DFT (r2SCAN) gives a H–Sr defect pair (H(i)–Sr(Hf)) in monoclinic HfO2 (net magnetization 1 μB (q = -2), 0 μB (q = -3)) (remark: one charge is never the lowest (negative U); the pair isn't bound at some charges; the host also self-traps holes; such energies were too low in their lab check) a vertical emission energy for radiative hole capture at charge state -3 of 0.68 eV and a vertical optical ionization energy, hole to the valence band, initial charge state -2 of 4.26 eV.